Simulation summary

Calculations on ZnCdGeO₄ (Pmc2₁) with DFT-PBEsol yield a volume of 10.7 Å³ per atom.
With MACE-MPA-0 (machine-learned potential), we obtain for MnK₂PI (Ima2) (+1% (100) biaxial strain) (remark: not the ground state) an elastic strain energy of 0.775 meV atom⁻¹ and an average in-plane normal stress (+ tensile, − compressive) of 0.359 GPa.